Simulation summary

Crystal  Symmetry  Functional  V/N [Å3/atom]
Ba3F48P8Ra  #38  HSE06+D3  14.7
Lu3Ni7B2  P63/mmc  DFT-r2SCAN  12.6
strontium copper oxide (SrCu3O4)  #65  DFT-HSE06  13.5
B36N36Ni  #12  r²SCAN+rVV10  9.0
sodium gallium selenide (NaGaSe2)  #140  DFT-r2SCAN  23.2
barium hafnium oxide (BaHf15O31)  #1  DFT-r2SCAN  12.0
KZr3O2N2  P-3m1  DFT-r2SCAN  13.1
HgK2O4Si  #82  DFT-r2SCAN  15.9